First-principles data

B substituting for Si at the Si(001)/SiO$_{2}$ interface (dimer-containing model), impurity sheet density 1.69×10¹⁴ cm⁻² / DFT (r2SCAN) (remark: energies inside the insulator are largely the cost of charging the slab; an idealized interface; this method failed its lab check) / energy change on moving the impurity from the main interface site to the O site in the bulk of SiO$_{2}$ 2.74 eV
Li on β-Ga2O3(100) / DFT (r2SCAN) / interfacial energy -5.34 J m⁻²
NdSe(100)/NiMnSb(100) junction / r2SCAN+rVV10 / work of separation W$_{sep}$ 2.74 J m⁻² / shortest interatomic distance across the interface 2.29 Å / contact potential difference Φ(NdSe) − Φ(NiMnSb) -1.17 eV
YIr$_{2}$ contact on α-Ga$_{2}$O$_{3}$(11$\bar{2}$0) / r2SCAN with HSE06 band edges (remark: this method failed its lab check) / Schottky barrier to the conduction band 0.92 eV / Schottky barrier to the valence band 3.70 eV
Zn$_{0.875}$Mg$_{0.125}$S$_{0.4375}$Se$_{0.5625}$/Ge interface, pseudomorphic on GaAs(110) / HSE06 + spin-orbit coupling (remark: this method failed a lab check: barrier for electrons) / conduction band offset (Ge relative to Zn$_{0.875}$Mg$_{0.125}$S$_{0.4375}$Se$_{0.5625}$) -0.075 eV
SnP3 on AlN(10-10) / DFT (r2SCAN) / interfacial energy 1.85 J m⁻²
W(110) on In2O3(11−20) (corundum structure) / r2SCAN+rVV10 / interfacial separation 1.18 Å
CeO$_{2}$(111)–Ni(001) interface / r2SCAN+rVV10 (remark: this method failed a lab check: a work of adhesion's change between two substrates) / work of separation W$_{sep}$ 2.00 J m⁻² / W$_{adh}$ (upper limit 2 × metal surface energy) 2.00 J m⁻² / equilibrium contact angle 108 °
Rh3Se8 on AlN(0001) / r2SCAN with HSE06 band edges (remark: this method failed its lab check) / Schottky barrier to the conduction band 1.73 eV / Schottky barrier to the valence band 3.88 eV
C2/c Li3TaO4(010) on Amm2 BaTiO3(100) / r2SCAN+rVV10 / work of separation W$_{sep}$ 1.96 J m⁻² / shortest interatomic distance across the interface 1.99 Å / interfacial dipole shift -0.41 eV
Pd$_{2}$Si contact on In$_{2}$AsP(001) / DFT (r2SCAN) / interfacial energy 0.75 J m⁻²
WIr$_{3}$ contact on ZnSe(110) / r2SCAN with HSE06 band edges (remark: this method failed its lab check) / Schottky barrier to the conduction band 0.41 eV / Schottky barrier to the valence band 1.88 eV
B$_{6}$O(01$\bar{1}$2)/MnS(100) junction / r2SCAN+rVV10 / work of separation W$_{sep}$ 1.88 J m⁻² / shortest interatomic distance across the interface 1.93 Å / interfacial dipole shift 1.28 eV
tetragonal zirconia-structured HfO$_{2}$(001)–RuAl(110) interface / r2SCAN+rVV10 (remark: this method failed a lab check: a work of adhesion's change between two substrates) / work of separation W$_{sep}$ 1.52 J m⁻² / W$_{adh}$ (upper limit 2 × metal surface energy) 1.52 J m⁻² / equilibrium contact angle 116 °
Rh(110)/trigonal Si$_{3}$N$_{4}$(10$\bar{1}$0) junction / r2SCAN+rVV10 (remark: this method failed a lab check: work of separation) / work of separation W$_{sep}$ 3.06 J m⁻²
SrIn$_{2}$O$_{4}$(001) grown on AgInO$_{2}$(01$\bar{1}$2) / r2SCAN+rVV10 with HSE06 band edges / valence band offset (SrIn$_{2}$O$_{4}$ relative to AgInO$_{2}$) -0.75 eV / conduction band offset (SrIn$_{2}$O$_{4}$ relative to AgInO$_{2}$) 1.12 eV